a-InGaZnO (In:Ga:Zn = 4:2:3), O atom (bonded to 1 In and 2 Zn at 1.86 to 2.06 Å), defect-free, quenched sample 3
functional: r2SCAN with semicore states
remark: such values missed their lab check; a learned potential made the glass; the sign means little, as η is near 1
¹⁷O quadrupolar coupling constant C_Q: -3.50 MHz